Simulation summary

Within r2SCAN + T-matrix and Boltzmann transport, a substitutional Cu impurity at the C site in 3C-SiC (uncharged, 3 unpaired e⁻) (remark: this method missed its lab check; leaves out scattering by the defect's spin or reorientation; may not be converged in the phonon mesh) is found to have a phononic thermal conductivity at 300 K with 1 × 10¹⁷ defects per cubic centimeter of 501 W m⁻¹ K⁻¹, a k_L (300 K, defect conc. 1e18 cm⁻³) of 476 W m⁻¹ K⁻¹, a κ_ph (T = 300 K, n_def = 1 × 10¹⁹ cm⁻³) of 386 W m⁻¹ K⁻¹ and a lattice contribution to the thermal conductivity at 300 K with 1 × 10²⁰ defects per cm³ of 214 W m⁻¹ K⁻¹.